Calculated properties

At the DFT-r2SCAN level, a (0001) slab of tungsten tetraboride (space group P63/mmc, #194) (B-terminated, with B and W beneath) shows a tensile surface stress averaged over directions of 2.4 N/m.

According to r²SCAN+rVV10, a (010) slab of Cu2HgSiTe2Se2 (space group Fmm2, #42) (terminated by half a plane of Cu, with Te beneath) has a tensile surface stress averaged over directions of 0.2 N/m.

At the DFT-r2SCAN level, a (001) slab of Ir4PtAl5 (space group P4/mmm, #123) (terminated by half a plane of Pt, with Al beneath) shows a tensile surface stress averaged over directions of 1.4 N/m.

At the DFT-r2SCAN level, a (130) slab of ScPtZn (space group Cmcm, #63) (Pt-terminated, with Sc beneath) shows a tensile surface stress averaged over directions of 1.5 N/m.

According to DFT-r2SCAN, a (101) slab of Pr2BiO2 (space group I4/mmm, #139) (terminated by half a plane of Bi, with O beneath) has a tensile surface stress averaged over directions of 0.5 N/m.

At the DFT-r2SCAN level, a (101) slab of ZrVGe (space group I4/mmm, #139) (terminated by half a plane of V, with Zr beneath) shows a tensile surface stress averaged over directions of 1.1 N/m.

According to DFT-r2SCAN, a (110) slab of Gd2US5 (space group Pnma, #62) (S-terminated, with 2 S beneath) has a tensile surface stress averaged over directions of 0.7 N/m.

According to DFT-r2SCAN, the (100) surface of NdNi2Sn2 (space group P4/nmm) (ending in NdNi2Sn2 over NdNi2Sn2) has a tensile surface stress averaged over directions of 2.0 N/m.

At the DFT-r2SCAN level, a (110) slab of TiRuRhGa (space group F-43m, #216) (TiRuRhGa-terminated, with TiRuRhGa beneath) shows a tensile surface stress averaged over directions of 3.0 N/m.

According to r²SCAN+rVV10, a (001) slab of Y6RuI10 (space group P-1, #2) (I-terminated, with I and I beneath) has a tensile surface stress averaged over directions of 0.0 N/m.

At the DFT-r2SCAN level, a (112) slab of LaRhIn2 (space group Cmcm, #63) (In-terminated, with Rh beneath) shows a tensile surface stress averaged over directions of 1.5 N/m.

At the DFT-r2SCAN level, a (001) slab of K2Pd3S4 (space group Fddd, #70) (K-terminated, with 2 S beneath) shows a tensile surface stress averaged over directions of 0.2 N/m.

According to r²SCAN+rVV10, a (100) slab of CaSnP (space group P4/nmm, #129) (terminated by half a plane of CaSnP, with CaSnP beneath) has a tensile surface stress averaged over directions of 0.5 N/m.

At the DFT-r2SCAN level, a (100) slab of K2CdPb (space group Cmcm, #63) (K-terminated, with CdPb beneath) shows a tensile surface stress averaged over directions of 0.4 N/m.

According to DFT-r2SCAN, a (0001) slab of Mg2Ni3Ga (space group R-3m, #166) (terminated by half a plane of Ga, with Mg beneath) has a tensile surface stress averaged over directions of 2.2 N/m.

According to DFT-r2SCAN, a (112) slab of YSc2Zn (space group Immm, #71) (Sc-terminated, with YZn beneath) has a tensile surface stress averaged over directions of 0.7 N/m.

According to DFT-r2SCAN, a (121) slab of ScAu4 (space group I4/m, #87) (ScAu4-terminated, with ScAu4 beneath) has a tensile surface stress averaged over directions of 2.7 N/m.

At the DFT-r2SCAN level, the (110) surface of ScNb4C4 (space group I4/m) (ending in half a plane of Sc over NbC) shows a tensile surface stress averaged over directions of 2.1 N/m.

At the DFT-r2SCAN level, the (100) surface of MgNb2O6 (space group P42/mnm) (ending in 3 O over MgNb2) shows a tensile surface stress averaged over directions of -0.2 N/m.

According to DFT-r2SCAN, the (010) surface of Zr6ON2 (space group Pnnm) (ending in 3 Zr over ON2) has a tensile surface stress averaged over directions of 1.7 N/m.

According to DFT-r2SCAN, a (101) slab of SrIr2Ge2 (space group I4/mmm, #139) (Ge-terminated, with Ir beneath) has a tensile surface stress averaged over directions of -0.7 N/m.

According to DFT-r2SCAN, the (101) surface of layered perovskite Sr2MoO4 (space group I4/mmm) (ending in half a plane of O over Sr) has a tensile surface stress averaged over directions of 0.0 N/m.

At the r²SCAN+rVV10 level, a (110) slab of dipotassium tetrabromopalladate (space group P4/mmm, #123) (terminated by half a plane of K, with Br beneath) shows a tensile surface stress averaged over directions of -0.1 N/m.

At the DFT-r2SCAN level, a (100) slab of chromium(IV) oxide (space group Pnma, #62) (O-terminated, with Cr beneath) shows a tensile surface stress averaged over directions of 2.4 N/m.